compound & space group & system & theory & density of states within about 0.4 eV of the Fermi level [states/eV per atom] & spin polarisation near the Fermi level [%] & net spin moment of the cell [μB] & largest spin moment on one atom [μB] \\
\hline
ordered W0.5Mo0.5RhCo2 & Amm2 & neutral Rh(W), 32-atom host supercell & PBEsol & 0.968 & -1.14 & 9.946 & 0.826 \\